CsFeSe2 [C2/c] (transition: Néel) was studied in r2SCAN+rVV10 fit to orders, where its Curie-Weiss temperature from energy mapping equals -2115 K.
cubic Ba2NiIrO6 [Fm-3m, no. 225] (transition: Néel) was studied in r2SCAN+U fit to orders, where its Curie-Weiss temperature from energy mapping equals 54 K.
monoclinic ZrV2O5 [Cc, no. 9] (transition: Néel) was studied in r2SCAN+U fit to orders, where its Curie-Weiss temperature from energy mapping equals 69 K.
rhombohedral MgVO2 [R-3m, no. 166] (transition: Néel) was studied in r2SCAN fit to orders, where its Curie-Weiss temperature from energy mapping equals -2142 K.